HSE06 ΔSCF on r2SCAN geometries gives an In atom (with a share of the trapped electrons; neighbours O at 2.20, 2.26, 2.30 and 2.53 Å; nearest metal Zn at 2.80 Å; 2.45 Å from the defect) at interstitial H (charge -1; as a hydroxyl; nearest metals In at 2.4 Å, In at 2.7 Å, In at 2.7 Å, In at 2.8 Å and Zn at 2.8 Å) in amorphous ternary oxide containing indium and zinc in a mole ratio of 2 to 1 (remark: not checked against measurements; a learned potential made the glass; the structure isn't a minimum in HSE06; it may ionize in a larger cell; metals trap two of the electrons, and in HSE06 such forms are almost never as stable as charge +1; without the cell's charged background, about 0.2 eV higher per unit of positive charge) a XPS chemical shift ΔE<sub>b</sub> of the In 3d level relative to its mean in the defect-free film of -0.13 eV.